First-principles data

compound  case  functional  remark  Zn 2p chemical shift in binding energy, referenced to the average of all Zn sites in the defect-free film [eV]
low-density non-crystalline InGaZnO4 (mass density 5.24 g/cm³)  Zn atom (neighbours O at 1.97, 2.00 and 2.03 Å; H at 1.66 Å; nearest metal Zn at 2.80 Å; 1.66 Å from the defect) at interstitial H (charge -1; as H on metal; nearest metals Zn at 1.7 Å, Zn at 1.8 Å, Ga at 3.3 Å, In at 3.5 Å and In at 3.6 Å)  LAK ΔSCF on r2SCAN geometries  not checked against measurements; a learned potential made the glass; usually not the lowest form at this charge; includes a lasting rearrangement of the glass; without the cell's charged background, about 0.2 eV higher per unit of positive charge  0.31